crystal; case; theory; remark; ΔIP vs. bare film (bulk VBM reference, mean of both surfaces) [eV]
unsupported 8-cation-layer (101) slab cleaved from ferroelectric o-ZrO2 (Pca21); polar along c, each face carrying 2 × 2 F in place of 2 O per 37 Å²; one-shot HSE06 on r²SCAN+rVV10 orbitals and geometries; "not checked against measurements; it may have no barrier to the lower form; only metastable"; 2.24
a free-standing (010) film of 6 cation layers cut from antipolar orthorhombic (Pbca) HfO2; indexed on a 10.0 × 5.2 × 5.0 Å cell, with 5 H2O taken up on each face per 50 Å² cell; one-shot HSE06 on r²SCAN+rVV10 orbitals and geometries; "not checked against measurements; some molecules are loosely bound and turn easily; sensitive to the arrangement of H"; -3.34
a free-standing (100) film of 4 cation layers cut from polar orthorhombic (Pca21) Hf0.5Zr0.5O2; polar axis c, Hf and Zr in alternate planes, with 2 H2O taken up on each face per 26 Å² cell; one-shot HSE06 on r²SCAN+rVV10 orbitals and geometries; "not checked against measurements; sensitive to the arrangement of H"; -1.58